DFT results

| Compound | Case | Functional | Remark | E_seg at the most favorable segregation site, relative to a substitutional site in bulk Cu (negative if bound) [eV] |
|---|---|---|---|---|
| Zn impurity in the Σ17 (410)/[001] symmetrical tilt grain boundary of fcc Cu | one solute per 0.79 nm² of boundary area | DFT-PBEsol | the same calculation in r2SCAN missed its lab check | -0.21 |